Relaxed structures from a DFT study of interstitial F near the interface of amorphous Al2O3 on amorphous InGaZn4O7

They can include metastable forms and reference structures, such as a clean host or a free molecule. Learned potentials proposed many of the starting structures, and made any amorphous part.

A periodic cell (Al104FGa22In22O310Zn88, charge +1), relaxed in HSE06:
547
Lattice="11 11 0 -11 11 0 0 0 25.5228" pbc="T T T"
Zn 3.555 4.397 0.044
O -8.865 11.34 0.046
Al 3.608 12.356 0.043
Zn 3.565 15.411 0.046
O -2.46 7.777 0.148
Al -7.419 12.366 0.074
Zn 0.527 1.379 0.201
Zn 0.541 12.343 0.195
O -5.505 14.878 0.183
O 5.533 14.967 0.167
O -2.462 18.769 0.18
Al -0.344 4.612 0.321
Zn 2.228 6.968 0.321
Zn -0.503 7.924 0.441
Zn -5.945 8.634 0.379
Zn 5.077 8.643 0.369
Al -0.331 15.578 0.359
Zn 2.194 17.985 0.416
Ga -4.381 11.507 0.509
Ga 6.628 11.505 0.495
Zn -0.513 18.908 0.454
O -4.021 9.739 0.557
O 6.976 9.735 0.574
In -3.468 5.831 0.65
In -3.441 16.834 0.68
O 3.184 8.839 0.755
O -7.829 8.856 0.791
O 2.982 5.631 1.414
O -5.017 7.213 1.406
O 5.997 7.212 1.427
Zn -2.4 13.298 1.42
Zn 8.605 13.288 1.421
O 2.98 16.612 1.443
O -7.055 12.876 1.719
O 3.959 12.879 1.693
O -0.582 1.565 1.841
O -0.583 12.56 1.829
O -3.232 3.97 2.058
O -0.145 4.493 2.103
O 0.851 7.614 2.089
In -3.268 8.454 2.095
In 7.735 8.459 2.112
O -4.144 12.369 2.105
O 6.854 12.362 2.102
O -3.239 14.983 2.071
O -0.147 15.472 2.142
O 0.866 18.597 2.105
In -5.293 14.205 2.278
In 5.722 14.207 2.263
Zn 4.448 6.527 2.377
Zn 4.45 17.524 2.385
O -2.395 6.576 2.515
Zn 1.352 5.714 2.559
Zn -8.642 8.904 2.646
Zn 2.364 8.901 2.594
Zn 1.353 16.69 2.597
O -2.35 17.593 2.559
Zn -0.296 10.894 2.775
Zn 10.717 10.901 2.801
O -1.469 9.352 2.931
O -1.467 20.362 2.939
O 1.675 10.69 3.032
Ga 3.057 11.97 3.043
O -9.327 10.686 3.068
Ga -7.956 11.965 3.07
Zn 0.328 2.81 3.154
Zn 0.327 13.781 3.172
O 4.852 4.881 3.312
O 4.877 15.88 3.308
Zn -0.521 18.697 3.545
In -2.068 4.833 3.62
Zn -0.496 7.716 3.551
O -7.205 7.914 3.631
O 3.786 7.924 3.613
O -4.043 9.586 3.623
O 6.951 9.587 3.634
In -2.057 15.822 3.639
O 2.166 2.455 3.807
O -6.598 11.015 3.843
O 4.394 11.016 3.838
O 2.177 13.446 3.8
Zn -4.693 11.649 3.857
Zn 6.302 11.643 3.851
O 1.95 5.475 4.434
Zn -5.71 8.946 4.436
Zn 5.283 8.94 4.435
O -5.454 13.544 4.366
O 5.532 13.546 4.36
O 1.965 16.453 4.458
In 3.423 3.868 4.649
Ga -2.36 10.008 4.581
Ga 8.636 10.006 4.587
In 3.452 14.852 4.636
O -0.793 3.413 4.683
O -0.793 14.384 4.704
Zn -5.236 5.719 4.835
O -0.724 11.158 4.766
O 10.27 11.151 4.788
Zn -5.246 16.716 4.83
O 0.929 8.396 4.873
O 0.926 19.368 4.862
O -1.042 6.32 4.991
O -1.031 17.291 5.022
Zn 2.609 7.317 5.075
Zn 1.042 10.346 5.128
Zn 2.61 18.303 5.088
Zn -9.989 10.314 5.211
O -3.413 5.017 5.277
O -3.324 11.423 5.347
O 7.667 11.422 5.348
O -3.421 16.017 5.278
O -4.642 7.373 5.549
O 6.346 7.367 5.551
In 0.382 4.841 5.726
Zn -6.732 11.474 5.728
Zn 4.253 11.47 5.725
In 0.392 15.82 5.745
O -2.068 8.635 5.772
O -2.07 19.615 5.758
Ga -2.866 6.865 5.889
Zn -1.574 12.546 5.921
Zn 9.416 12.534 5.929
Ga -2.879 17.857 5.896
O -6.357 15.64 6.086
O 4.646 15.644 6.085
O -5.909 9.74 6.199
O 5.083 9.741 6.192
O -8.583 11.222 6.206
O 2.398 11.211 6.206
In -4.549 14.223 6.18
In 6.449 14.22 6.177
In -0.252 7.955 6.598
In -0.258 18.926 6.591
O 1.818 3.589 6.655
O 1.814 14.573 6.681
O 3.252 7.718 6.845
Zn -4.359 10.804 6.904
Zn 6.627 10.807 6.903
O 3.254 18.721 6.855
Zn 1.522 1.666 7.011
O -5.615 12.456 7.02
O 5.368 12.459 7.013
Zn 1.519 12.654 7.034
O -2.805 13.455 7.138
O 8.191 13.452 7.136
Zn -5.673 8.122 7.218
Zn 5.321 8.129 7.22
O 0.565 6.163 7.403
Zn -8.217 9.586 7.445
Zn 2.765 9.578 7.447
O 0.572 17.156 7.421
O 0.75 20.461 7.472
O -0.288 1.465 7.588
O 0.757 9.424 7.561
O -0.295 12.457 7.599
O -2.249 6.908 7.711
O -2.254 17.907 7.715
Zn 4.698 5.125 7.967
Zn 4.696 16.117 7.972
Zn 2.325 6.79 8.236
O -4.736 15.042 8.192
O 6.266 15.041 8.186
Zn 2.332 17.784 8.244
O 6.773 9.658 8.444
Zn -1.284 2.855 8.528
Ga 1.995 3.827 8.511
O -5.378 6.756 8.527
O 5.621 6.761 8.528
O -4.217 9.664 8.45
Zn -1.288 13.858 8.536
Ga 1.984 14.827 8.532
Zn -6.751 12.176 8.571
Zn 4.243 12.174 8.572
Zn 0.059 21.825 8.635
Zn 0.054 10.829 8.658
Zn -3.668 5.624 8.813
Zn -3.996 13.361 8.792
Zn 7.006 13.366 8.796
Zn -3.676 16.628 8.823
O -7.148 10.295 8.926
O 3.842 10.294 8.917
O -8.426 13.114 8.89
O 2.573 13.118 8.914
Zn -0.726 5.712 8.95
Zn -0.733 16.722 8.961
O 3.131 5.115 9.111
In -2.66 8.515 9.105
In 8.327 8.51 9.114
O 3.131 16.112 9.123
O -2.19 4.463 9.326
O -2.196 15.47 9.336
O 0.421 4.004 9.402
O 0.409 15.009 9.421
O -1.481 10.113 9.709
O 9.523 10.106 9.677
O 2.411 7.709 9.875
O -5.303 12.402 9.928
O 5.698 12.394 9.921
O 2.388 18.72 9.873
Zn -5.282 10.241 10.087
Zn 5.716 10.241 10.088
O -2.42 13.043 10.069
O 8.584 13.028 10.062
O -9.806 10.947 10.247
O -0.502 7.101 10.277
O 1.183 10.963 10.273
O -0.516 18.12 10.278
O -3.429 7.095 10.393
Zn -5.438 7.275 10.387
Zn 5.546 7.281 10.387
O -3.442 18.092 10.405
In -8.131 9.6 10.688
In 2.865 9.604 10.683
Ga -2.415 11.375 10.808
Ga 8.582 11.351 10.792
In -8.827 12.668 10.969
In 2.169 12.682 10.991
Ga -2.535 3.658 11.089
Ga 1.133 7.242 11.073
Ga -2.557 14.682 11.094
Ga 1.117 18.251 11.08
Zn 3.506 5.093 11.207
O -6.214 8.834 11.238
O 4.786 8.845 11.239
Zn 3.491 16.095 11.22
O 6.645 14.853 11.338
Zn 0.468 4.372 11.361
Zn -0.197 9.957 11.4
O -3.817 10.418 11.376
O 7.194 10.382 11.366
Ga 5.431 13.444 11.39
Ga -5.578 13.458 11.392
O -4.375 14.877 11.371
Zn 0.423 15.397 11.381
Zn -0.2 20.939 11.375
O -7.277 14.168 11.506
O 3.739 14.175 11.543
Zn -1.974 6.938 11.694
Zn -1.995 17.959 11.718
O -1.336 4.884 11.815
O -7.502 11.295 11.836
O 3.502 11.302 11.816
O -1.383 15.935 11.835
O -6.023 6.125 11.93
O 4.967 6.141 11.932
O 1.224 8.799 12.041
O 0.761 2.631 12.147
O 1.749 5.751 12.063
O 9.807 11.398 12.141
O 1.732 16.756 12.061
O 1.22 19.805 12.055
O -1.212 11.4 12.188
O 0.747 13.653 12.151
Zn -4.502 5.254 12.739
O -1.558 8.62 12.676
O -1.579 19.647 12.653
Zn -4.517 16.3 12.771
O -2.495 2.629 12.905
O -2.504 13.642 12.87
Zn -6.268 7.823 12.953
Zn 4.773 7.853 12.967
Zn -3.181 9.614 12.99
Zn 7.771 9.593 13.027
Ga -0.78 1.932 13.081
O -5.35 12.625 13.14
O 5.653 12.59 13.119
Ga -0.783 12.964 13.105
Al -6.865 11.524 13.432
Al 4.131 11.524 13.416
O -2.924 6.192 13.495
O -2.989 17.221 13.61
Zn 0.076 8.572 13.695
Zn 0.035 19.591 13.699
Zn -1.248 5.248 13.752
Zn -1.318 16.271 13.783
O 3.063 7.523 13.887
O 3.027 18.53 13.891
Al 2.068 6.059 14.021
O -4.614 8.317 14.047
Zn 4.291 14.247 14.025
Al 2.007 17.073 14.037
O 6.368 8.323 14.121
Ga 7.135 13.369 14.094
Ga -3.863 13.458 14.079
Zn -6.676 14.238 14.075
Zn 1.58 2.68 14.16
Zn 1.573 13.714 14.166
O 0.229 17.673 14.219
O 2.764 4.42 14.255
O 0.292 6.668 14.258
O 4.261 9.985 14.344
O -7.794 12.646 14.307
O 3.188 12.656 14.269
O 6.184 15.014 14.288
O -4.813 15.07 14.344
O 2.749 15.447 14.255
O 0.203 1.231 14.401
O -0.36 3.749 14.418
O -6.739 9.973 14.37
O 0.211 12.254 14.423
O -0.428 14.737 14.395
O -3.726 10.597 14.632
O 7.227 10.652 14.615
Al -3.345 7.282 14.812
O 1.308 9.631 14.824
Al 2.909 8.91 14.948
O 1.249 20.635 14.871
Al -8.141 8.913 14.957
Al -3.407 18.3 14.969
Al -5.146 9.687 15.184
Al 5.816 9.762 15.261
Al 0.456 11.003 15.543
Al -10.641 11.013 15.569
O -3.142 12.923 15.709
O -2.024 7.859 15.829
O 7.807 12.893 15.778
O -1.936 18.821 15.823
O -4.236 6.313 15.948
O -1.191 10.396 15.897
Al -2.708 11.246 15.867
O 4.394 5.681 16.034
O 1.917 6.017 16.016
O 9.709 10.416 15.971
Al 8.128 11.184 16
Al 5.882 15.703 15.98
O 1.8 17.008 15.993
Al 0.15 17.701 16.04
Al -0.156 3.785 16.131
Al 0.302 6.705 16.072
O 4.597 14.245 16.147
Al -0.24 14.778 16.117
Al -5.079 15.764 16.067
O 4.363 16.701 16.062
Al 3.015 4.421 16.167
O -6.402 14.228 16.186
Al 2.964 15.472 16.17
O 1.557 3.244 16.301
O 1.505 14.281 16.279
O -4.113 17.346 16.256
O -0.789 5.447 16.611
O -7.868 8.372 16.598
O 3.205 8.418 16.602
O -5.62 11.183 16.566
O 5.333 11.175 16.568
O -0.935 16.408 16.569
O -4.645 8.832 16.731
O 6.375 8.905 16.713
Al -1.259 8.96 16.937
O -3.598 4.188 16.972
O -3.627 15.119 17.009
Al -1.285 19.956 16.974
O 0.345 8.2 17.052
O -10.173 11.633 17.056
O 0.945 11.55 17.058
Al -6.159 12.785 17.141
Al 4.839 12.794 17.123
O 0.294 19.155 17.078
O -1.136 13.848 17.247
O -1.193 3.028 17.268
Al 3.508 6.49 17.404
Al -4.508 7.191 17.45
Al 3.504 17.564 17.416
Al 1.621 13.022 17.542
Al -3.015 13.512 17.528
Al 7.937 13.542 17.523
Al -2.509 16.394 17.515
Al 1.68 1.982 17.582
Al -2.288 5.221 17.574
O -3.123 11.08 17.62
Al -4.682 10.287 17.73
O 7.722 11.031 17.737
Al 6.413 7.478 17.82
Al 1.938 8.661 17.832
Al 1.86 19.62 17.833
O 3.096 4.721 17.955
Al 6.074 10.261 17.992
O -7.679 12.386 17.977
O 3.287 12.559 17.957
O 3.103 15.788 17.96
O 6.154 13.39 18.219
O -4.817 13.269 18.251
O -3.179 6.545 18.392
O 5.011 6.584 18.445
O -5.928 6.794 18.416
O 2.404 7.194 18.621
O -1.532 9.458 18.644
O -3.229 17.621 18.581
O 2.412 18.217 18.68
O -1.556 20.425 18.67
O -9.045 10.045 18.8
O 2.217 10.037 18.849
O 1.118 2.938 18.948
O 1.093 13.978 18.923
O -6.634 9.501 18.995
Al -0.783 3.06 19.127
O 5.967 8.841 19.09
O -2.204 12.924 19.114
O 8.808 12.901 19.052
Al -0.801 14.112 19.104
O -1.847 15.591 19.072
O -1.809 4.577 19.189
O -5.159 9.513 19.241
Al -7.698 11.111 19.248
Al 8.926 11.145 19.247
Al -2.004 11.18 19.28
O 5.08 11.163 19.328
Al 3.321 11.353 19.253
Al 2.529 4.204 19.516
Al 2.491 15.229 19.489
Al 5.7 14.177 19.718
F -6.063 11.682 19.777
Al -5.236 14.097 19.762
O -4.603 4.809 20.021
Al -5.854 6.072 20.042
Al -1.014 8.534 20.042
O -4.551 15.717 20.038
O 1.126 5.296 20.074
Al -2.862 5.652 20.127
Al 5.177 5.945 20.082
O 0.705 8.408 20.137
O -7.023 14.165 20.138
O 3.916 14.167 20.112
O 1.111 16.306 20.087
Al -1.075 19.492 20.072
Al -2.835 16.615 20.152
O 0.64 19.371 20.207
Al 2.024 6.959 20.333
O 10.611 11.249 20.287
O -0.328 11.264 20.266
O -1.831 7.095 20.412
Al 1.186 10.136 20.432
Al 1.941 17.981 20.377
Al -9.916 10.111 20.453
O -1.704 17.977 20.489
O 3.551 5.614 20.648
Al 5.028 8.662 20.581
O -3.256 10.862 20.57
O 7.73 10.851 20.557
O 3.556 16.652 20.64
Al -6.234 8.783 20.657
O -8.578 11.299 20.789
O 2.427 11.438 20.784
Al 6.083 11.395 20.875
O -0.461 14.047 20.943
O -0.463 3.01 20.952
O 3.289 8.362 20.976
O -5.258 7.352 21.12
O -7.892 8.394 21.102
O 5.886 13.132 21.13
O 5.826 7.171 21.203
Al -4.828 11.47 21.159
O -5.01 13.225 21.29
Al 0.56 4.356 21.422
Al 0.561 15.383 21.452
O -1.471 9.218 21.629
O -1.559 20.179 21.647
Al -0.277 1.414 21.694
O 5.279 10.015 21.655
O -5.8 10.082 21.72
Al -0.244 12.453 21.673
Al 4.234 13.673 21.847
Al -6.741 13.685 21.875
O 2.178 3.782 22.05
O -2.65 5.591 21.999
O -2.654 16.537 22.04
O 1.813 6.658 22.136
O 2.182 14.779 22.058
Al -2.025 7.342 22.165
Al -2.557 10.505 22.226
Al 8.376 10.515 22.225
O 1.777 17.598 22.184
Al -2.01 18.292 22.206
O 0.943 10.083 22.354
O 0.855 21.108 22.394
Al 3.258 5.365 22.525
O 9.21 12.148 22.543
O -1.755 12.153 22.533
Al 3.255 16.355 22.517
Al -8.688 11.323 22.568
Al 2.346 11.34 22.575
Al 2.95 8.094 22.742
O -7.077 12.18 22.762
O 3.951 12.175 22.751
O 4.694 15.119 22.817
Al 2.879 19.059 22.827
O 1.061 1.634 22.929
O -0.244 4.838 22.939
O 1.068 12.631 22.938
O -6.321 15.126 22.865
O 7.603 7.912 23.039
O -3.419 8.007 22.966
O -4.161 11.36 22.964
O 6.805 11.369 22.97
O -0.24 15.81 22.989
Al 5.945 7.223 23.097
Al -5.077 7.293 23.061
O -6.826 6.861 23.158
O 4.179 6.857 23.176
O -0.604 7.506 23.239
Al -2.07 4.626 23.323
O -0.603 18.498 23.294
Al -0.382 9.312 23.372
Al -6.041 10.569 23.445
Al 5.052 10.586 23.379
O -3.453 14.397 23.448
O 7.534 14.42 23.385
Al -2.066 15.599 23.369
Al -0.439 20.315 23.404
O -7.824 9.876 23.538
O 3.239 9.874 23.483
Al 7.869 12.697 23.544
Al 0.78 6.373 23.634
Al -3.089 12.688 23.56
Al 0.769 17.345 23.691
Al 1.628 3.28 23.772
Al 1.646 14.282 23.791
O -2.042 9.96 23.884
O 8.912 9.961 23.894
Al -4.976 15.23 24.029
Al 6.027 15.273 23.986
O 2.246 5.111 24.092
O -5.299 8.905 24.09
O 5.732 8.891 24.083
O 2.264 16.096 24.114
O -4.484 5.94 24.163
O 1.896 7.899 24.198
O -4.499 16.892 24.245
O 1.87 18.875 24.272
Al -3.317 8.912 24.545
Al 7.667 8.89 24.558
O -8.024 13.745 24.785
O 3.024 13.748 24.764
Al 2.103 9.588 25
O 0.352 3.188 25.076
O -1.954 4.779 25.104
Al -8.941 9.599 25.055
O 0.279 9.559 25.081
O -5.986 11.441 25.091
O 5.032 11.428 25.073
O 0.388 14.169 25.111
O -1.94 15.745 25.149
O 0.244 20.554 25.115
O -2.996 12.456 25.274
O 7.983 12.498 25.264
O 0.314 6.179 25.404
O 2.164 11.331 25.516
O 0.31 17.149 25.451
